Calculated properties

BiTiNbO6 (P1, triclinic)
functional: r2SCAN+rVV10
shear elastic modulus: 61 GPa
Young modulus: 157 GPa

ZrAuIn (P-62m)
functional: r2SCAN
shear elastic modulus: 43 GPa
Young modulus: 115 GPa

ErFe4Ge2 (Pnnm, orthorhombic)
functional: r2SCAN
shear elastic modulus: 66 GPa
Young modulus: 169 GPa

Li4CrSbO6 (C2, monoclinic)
functional: r2SCAN+U
shear elastic modulus: 72 GPa
Young modulus: 176 GPa

PrBi3Se6 (P21/m, monoclinic)
functional: r2SCAN+rVV10
shear elastic modulus: 17 GPa
Young modulus: 45 GPa

Sb4O5I2 (P21/c)
functional: r2SCAN+rVV10
shear elastic modulus: 19 GPa
Young modulus: 48 GPa

Li2PtH6 (Fm-3m)
functional: r2SCAN
shear elastic modulus: 25 GPa
Young modulus: 61 GPa

Sr4Zr3TiO12 (P4/mmm, tetragonal)
functional: r2SCAN
shear elastic modulus: 102 GPa
Young modulus: 254 GPa